First-principles data

crystal; space group; system; theory; remark; computed bandgap [eV]
Ag8Au2Zn; -; (001)-cut slab, roughly 12 angstroms thick, using the ordered phase's crystallographic axes, outermost silver atoms replaced by magnesium; r2SCAN; -; 0.00
hexagonal AgErSi; P-62m, #189; (10-10) facet, slab thickness = 6.0 Å; PBEsol; -; 0.00
monoclinic AgCsS3; C2/c, #15; -; SCAN+rVV10; -; 1.54
Ni4Al; I4/m; (001) surface, 7.1 Å film; HISS; -; 0.00
Mg2Cd2STe3; Cm; (010) surface, 8.9 Å film; HSE06; -; 2.77
monoclinic ordered Sn0.5Ge0.5; P21, #4; (001) facet, 15.1 Å layer with hydrogen surface passivation; HISS; -; 1.19
orthorhombic B4Mn2Ta; Immm, #71; -; HSE06; -; 0.00
trigonal Hf3S2SeTe3; P31m, #157; two-dimensional (2D) nanosheet, 2 layers thick; sX-LDA; doubtful: the gap is so narrow that the bands may be crossed or inverted; 0.08